Computed values

[r²SCAN] Pt₅Pd₆Hf (Immm, orthorhombic): interband ε2 at 3 eV = 13, interband ε2 at 5 eV = 6.3
[r²SCAN] ZnNb₄C₂S (P6̄m2, hexagonal): interband ε2 at 0.5 eV = 48, interband ε2 at 0.75 eV = 42, interband ε2 at 1 eV = 43, interband ε2 at 1.25 eV = 37, interband ε2 at 1.5 eV = 34, interband ε2 at 2 eV = 15
[r²SCAN] MgCuGa2 (R3m): interband ε2 at 0.5 eV = 41, interband ε2 at 0.75 eV = 25, interband ε2 at 1 eV = 23, interband ε2 at 1.25 eV = 33, interband ε2 at 1.5 eV = 27, interband ε2 at 2 eV = 27
[r²SCAN] SnTi₄C₂Te (P6̄m2, hexagonal): interband ε2 at 0.5 eV = 57, interband ε2 at 0.75 eV = 46, interband ε2 at 1 eV = 29, interband ε2 at 1.25 eV = 25, interband ε2 at 1.5 eV = 22, interband ε2 at 2 eV = 14
[r²SCAN] Ga₃Pd₂Ba (Cmcm, orthorhombic): interband ε2 at 3 eV = 11, interband ε2 at 5 eV = 6.5
[r²SCAN] Sr2Ir2Ga (C2/c): interband ε2 at 3 eV = 12, interband ε2 at 5 eV = 5.3
[r²SCAN] CuBa₂GeSi₂ (Fmmm, orthorhombic): interband ε2 at 3 eV = 13, interband ε2 at 5 eV = 7.6
[r²SCAN] Pd₂Nb (Immm, orthorhombic): interband ε2 at 0.5 eV = 30, interband ε2 at 0.75 eV = 24, interband ε2 at 1 eV = 25, interband ε2 at 1.25 eV = 28, interband ε2 at 1.5 eV = 24, interband ε2 at 2 eV = 24
[r²SCAN] GaPd₈Nb₂ (Immm, orthorhombic): interband ε2 at 3 eV = 23, interband ε2 at 5 eV = 7.5
[r²SCAN] Hf6NbBi2 (P-62m): interband ε2 at 0.5 eV = 62, interband ε2 at 0.75 eV = 48, interband ε2 at 1 eV = 41, interband ε2 at 1.25 eV = 32, interband ε2 at 1.5 eV = 23, interband ε2 at 2 eV = 25
[r2SCAN+rVV10] Bi₄Au₃CuBa₂ (P4̄m2, tetragonal): interband ε2 at 0.5 eV = 19, interband ε2 at 0.75 eV = 21, interband ε2 at 1 eV = 17, interband ε2 at 1.25 eV = 17, interband ε2 at 1.5 eV = 19, interband ε2 at 2 eV = 18
[r²SCAN] PdPt2B (Cmcm): interband ε2 at 3 eV = 14, interband ε2 at 5 eV = 7.6
[r²SCAN] IrMo₄Zr₉ (P6₃/mmc, hexagonal): interband ε2 at 3 eV = 19, interband ε2 at 5 eV = 10
[r²SCAN] Mn₂CrB₄ (Immm, orthorhombic): interband ε2 at 0.5 eV = 38, interband ε2 at 0.75 eV = 31, interband ε2 at 1 eV = 30, interband ε2 at 1.25 eV = 29, interband ε2 at 1.5 eV = 25, interband ε2 at 2 eV = 22
[r²SCAN] NiCu3 (Cmmm): interband ε2 at 3 eV = 9.1, interband ε2 at 5 eV = 4.9
[r²SCAN] Au₈Ca₃Sb (R3m, rhombohedral): interband ε2 at 0.5 eV = 78, interband ε2 at 0.75 eV = 67, interband ε2 at 1 eV = 60, interband ε2 at 1.25 eV = 35, interband ε2 at 1.5 eV = 28, interband ε2 at 2 eV = 16
[r²SCAN] Cu₄Te₂SeS (I4̄2m, tetragonal): interband ε2 at 3 eV = 1.6, interband ε2 at 5 eV = 6.4
[r2SCAN+rVV10] La₅Sb₄As (I4/mmm, tetragonal): interband ε2 at 0.5 eV = 7.1, interband ε2 at 0.75 eV = 11, interband ε2 at 1 eV = 11, interband ε2 at 1.25 eV = 11, interband ε2 at 1.5 eV = 11, interband ε2 at 2 eV = 8.6
[r2SCAN+rVV10] Ba2Au4BiSb3 (P-4m2): interband ε2 at 3 eV = 13, interband ε2 at 5 eV = 7.8
[r²SCAN] Cu₉Mn₃Gd₂P₇ (P6̄, hexagonal): interband ε2 at 3 eV = 15, interband ε2 at 5 eV = 8.7
[r²SCAN] Au₃Mg₂Sc (P4/mmm, tetragonal): interband ε2 at 0.5 eV = 108, interband ε2 at 0.75 eV = 53, interband ε2 at 1 eV = 32, interband ε2 at 1.25 eV = 20, interband ε2 at 1.5 eV = 13, interband ε2 at 2 eV = 13
[r²SCAN] Ni₇Zr₂ (C2/m, monoclinic): interband ε2 at 3 eV = 18, interband ε2 at 5 eV = 9.4
[r²SCAN] MoAlP (I4mm): interband ε2 at 0.5 eV = 5.7, interband ε2 at 0.75 eV = 5.5, interband ε2 at 1 eV = 5.4, interband ε2 at 1.25 eV = 5.4, interband ε2 at 1.5 eV = 5.5, interband ε2 at 2 eV = 14
[r²SCAN] Pt₂Mg₃Y (C2/m, monoclinic): interband ε2 at 3 eV = 8.6, interband ε2 at 5 eV = 4.7
[r²SCAN] Lu6Zn23 (Fm-3m): interband ε2 at 0.5 eV = 64, interband ε2 at 0.75 eV = 50, interband ε2 at 1 eV = 50, interband ε2 at 1.25 eV = 45, interband ε2 at 1.5 eV = 41, interband ε2 at 2 eV = 24
[r²SCAN] CaCu4In (F-43m): interband ε2 at 0.5 eV = 54, interband ε2 at 0.75 eV = 7.5, interband ε2 at 1 eV = 8.8, interband ε2 at 1.25 eV = 12, interband ε2 at 1.5 eV = 21, interband ε2 at 2 eV = 29
[r²SCAN] Al₃La₂Li (R3̄m, rhombohedral): interband ε2 at 0.5 eV = 38, interband ε2 at 0.75 eV = 40, interband ε2 at 1 eV = 43, interband ε2 at 1.25 eV = 42, interband ε2 at 1.5 eV = 30, interband ε2 at 2 eV = 29
[r²SCAN] Pu2N2Te (I4/mmm): interband ε2 at 0.5 eV = 22, interband ε2 at 0.75 eV = 19, interband ε2 at 1 eV = 13, interband ε2 at 1.25 eV = 16, interband ε2 at 1.5 eV = 14, interband ε2 at 2 eV = 6.7
[r²SCAN] Nb2V3Ge (R-3m): interband ε2 at 3 eV = 18, interband ε2 at 5 eV = 13
[r²SCAN] InAu₆Cu (Amm2, orthorhombic): interband ε2 at 0.5 eV = 112, interband ε2 at 0.75 eV = 36, interband ε2 at 1 eV = 15, interband ε2 at 1.25 eV = 7.7, interband ε2 at 1.5 eV = 5.7, interband ε2 at 2 eV = 7.0
[r²SCAN] AuPdNb₂ (P4/mmm, tetragonal): interband ε2 at 3 eV = 14, interband ε2 at 5 eV = 8.4
[r²SCAN] FeMnGe (P6̄2m, hexagonal): interband ε2 at 3 eV = 13, interband ε2 at 5 eV = 9.8